Calculated properties

Within DSH, Ag2AuVTe4 (P-42m) is found to have an onset of strong absorption (10 per μm) of 2.513 eV, a reflectance at 589 nm of 28.86 %, a refractive index at 589 nm of 3.322, an extinction coefficient at 589 nm of 0.005, a refractive index at 193 nm of 2.030 and an extinction coefficient at 193 nm of 1.136.